Computed values

| Compound | System | Functional | Remark | Dissociation energy at 0 K [eV] |
|---|---|---|---|---|
| dissociation of gaseous AuCl(N₂) into AuCl and N₂ | - | PBE0-D3(BJ)//ωB97X-D3(BJ) | not checked against measurements | 1.29 |
| gas-phase dissociation ZnCl(hfac) → Zn(hfac) + Cl | hfac: hexafluoroacetylacetonato | ωB97M-V//ωB97X-D3(BJ) | not checked against measurements | 4.47 |
| unimolecular decomposition of TiF₂(NH₃)(g) to TiF(NH₃)(g) and F(g) | - | B2GP-PLYP-D3(BJ)//ωB97X-D3(BJ) | not checked against measurements; a ground state's spin is unsure | 6.72 |
| the gas-phase dissociation Si(allyl)F3 → SiF3 + allyl | - | B2GP-PLYP-D3(BJ)//ωB97X-D3(BJ) | not checked against measurements | 3.57 |
| unimolecular decomposition of WO₂H₂(g) to WO₂H(g) and H(g) | - | ωB97M-V//ωB97X-D3(BJ) | not checked against measurements | 3.44 |
| the gas-phase dissociation InMe2(vinyl) → InMe(vinyl) + CH3 | - | PBE0-D3(BJ)//ωB97X-D3(BJ) | not checked against measurements | 2.62 |
| gas-phase dissociation SiMe2Br → SiMeBr + CH3 | - | B2GP-PLYP-D3(BJ)//ωB97X-D3(BJ) | not checked against measurements | 2.40 |
| gas-phase dissociation InMe(NHtBu) → InMe + NHtBu | - | r2SCAN-D4//ωB97X-D3(BJ) | not checked against measurements | 1.38 |
| gas-phase dissociation PH(tBu) → P(tBu) + H | - | CCSD(T)//ωB97X-D3(BJ) | not checked against measurements | 3.21 |
| unimolecular decomposition of MoO₂ClI(g) to MoO₂Cl(g) and I(g) | - | PBE0-D3(BJ)//ωB97X-D3(BJ) | not checked against measurements | 2.90 |
| the gas-phase dissociation Rh(O2CH) → Rh + O2CH | - | B2GP-PLYP-D3(BJ)//ωB97X-D3(BJ) | not checked against measurements; a ground state's spin is unsure; an atom's spin-orbit lowering may be too small | 3.82 |
| the gas-phase dissociation V(NEtMe) → V + NEtMe | - | ωB97M-V//ωB97X-D3(BJ) | not checked against measurements; a ground state's spin is unsure | 2.75 |
| gas-phase dissociation Hf(OtBu)2 → Hf(OtBu) + OtBu | - | ωB97M-V//ωB97X-D3(BJ) | not checked against measurements | 5.29 |
| the gas-phase dissociation SnCl2(CO) → SnCl2 + CO | - | CCSD(T)//ωB97X-D3(BJ) | not checked against measurements | 0.16 |
| gas-phase dissociation Ti(OtBu) → Ti + OtBu | - | ωB97M-V//ωB97X-D3(BJ) | not checked against measurements; a ground state's spin is unsure | 3.98 |
| the gas-phase dissociation PO(OMe)2 → PO(OMe) + OCH3 | - | ωB97M-V//ωB97X-D3(BJ) | not checked against measurements | 1.71 |
| the gas-phase dissociation GeMe3(SMe) → GeMe3 + SMe | - | r2SCAN-D4//ωB97X-D3(BJ) | not checked against measurements | 3.24 |
| the gas-phase dissociation PH2(SH) → PH2 + SH | - | B2GP-PLYP-D3(BJ)//ωB97X-D3(BJ) | not checked against measurements | 2.71 |
| gas-phase dissociation Ti(NH2)2(NMe2) → Ti(NH2)(NMe2) + NH2 | - | CCSD(T)//ωB97X-D3(BJ) | not checked against measurements; a structure keeps a stray imaginary mode | 4.26 |
| gas-phase dissociation MoMe(CO)2 → MoMe(CO) + CO | - | r2SCAN-D4//ωB97X-D3(BJ) | not checked against measurements | 2.07 |
| unimolecular decomposition of Ge₂H₆(g) to GeH₂(GeH₃)(g) and H(g) | - | PBE0-D3(BJ)//ωB97X-D3(BJ) | not checked against measurements | 3.36 |
| gas-phase dissociation OsMe2 → OsMe + CH3 | - | PBE0-D3(BJ)//ωB97X-D3(BJ) | not checked against measurements | 2.74 |
| gas-phase dissociation GaMe(NMe3) → Ga(NMe3) + CH3 | - | ωB97M-V//ωB97X-D3(BJ) | not checked against measurements | 2.68 |
| gas-phase dissociation TaCl4(OEt) → TaCl4 + OEt | - | B2GP-PLYP-D3(BJ)//ωB97X-D3(BJ) | not checked against measurements; a structure keeps a stray imaginary mode | 4.29 |
| gas-phase dissociation Cu(acac)(NH3) → Cu(NH3) + acac | acac: acetylacetonato | PBE0-D3(BJ)//ωB97X-D3(BJ) | not checked against measurements | 3.91 |
| the gas-phase dissociation WO2(OEt)2 → WO(OEt)2 + O | - | r2SCAN-D4//ωB97X-D3(BJ) | not checked against measurements | 7.28 |
| gas-phase dissociation SiMe2(NHtBu) → SiMe2 + NHtBu | - | B2GP-PLYP-D3(BJ)//ωB97X-D3(BJ) | not checked against measurements | 3.24 |
| dissociation of gaseous Pt(PF₃)₂ into Pt(PF₃) and PF₃ | - | PBE0-D3(BJ)//ωB97X-D3(BJ) | not checked against measurements | 1.97 |
| unimolecular decomposition of NbF₂Cl(g) to NbF₂(g) and Cl(g) | - | ωB97M-V//ωB97X-D3(BJ) | not checked against measurements | 4.43 |
| gas-phase dissociation InMeCl → InMe + Cl | - | r2SCAN-D4//ωB97X-D3(BJ) | not checked against measurements | 2.99 |
| gas-phase dissociation IrCp(CO)(SMe2) → Ir(CO)(SMe2) + Cp | - | ωB97M-V//ωB97X-D3(BJ) | not checked against measurements | 3.52 |
| gas-phase dissociation Hf(OEt)2 → Hf(OEt) + OEt | - | B2GP-PLYP-D3(BJ)//ωB97X-D3(BJ) | not checked against measurements; a structure keeps a stray imaginary mode | 5.29 |